First-principles data

LuGaO3 (P63/mmc) by r²SCAN -> modulus of the gallium nuclear quadrupole coupling e²Qq/h 37.8 MHz, highest Ga NQR frequency 18.9 MHz